Simulation summary

Compound	System	Functional	Remark	Y 3d XPS chemical shift vs. the equivalent site in the defect-free crystal [eV]	Y 3d binding energy minus its site-averaged value in the defect-free lattice [eV]	Initial-state contribution to the Y 3d core-level shift relative to the same site in the perfect crystal [eV]	Screening contribution to the Y 3d binding-energy shift with respect to the corresponding site in the pristine crystal [eV]
C-type yttrium(III) oxide	complex of a native O interstitial and a substitutional Si impurity at the Y site (Oᵢ–Si(Y)), charge -1, on the Y site with 6 O at 2.25 to 2.33 Å, atom: Y with 7 O at 2.23 to 2.77 Å, 2.3 Å from the defect	r²SCAN ΔSCF	such values missed their lab check, which had only other elements	0.09	0.07	0.13	-0.04